Computed values

[HSE06 on r2SCAN geometries] amorphous InGaZnO₄ (a-InGaZnO₄), O atom (neighbours Ga at 1.84 Å (which has 4 O), Zn at 1.93 Å (4 O), Zn at 2.05 Å (4 O); 2.95 Å from the defect) at an O vacancy (charge 0; the missing O was bonded to 1 Ga and 3 Zn; nearest metals Zn at 1.7 Å, Zn at 1.8 Å, Ga at 1.8 Å, Zn at 2.6 Å and In at 3.4 Å) (remark: such values missed their lab check; a learned potential made the glass): ¹⁷O C_Q = -3.37 MHz, η_Q = 0.71